With DFT (LDA), we obtain for cinnabar (HgS) a θ_D from elastic constants of 172.8 K. Experimentally, HgS (phase not stated) has a Debye temperature of 152 K (calorimetric, extrapolated to 0 K).
With DFT-PBEsol, we obtain for Sc2InAlN4 in P4/mmm a θ_D from elastic constants of 749.4 K.
Calculations on AlInMgO4 in R3m with DFT-r2SCAN yield a θ_D from elastic constants of 578.2 K.
With DFT-PBEsol, we obtain for LiBSiS4 in I-4 a θ_D from elastic constants of 417.6 K.